Calculated properties

crystal, symmetry, method, theoretical band-gap energy [eV], measured
rock-salt ScC, Fm-3m, optB88-vdW, 0.00, "band gap = 0 eV (a metal, no gap)"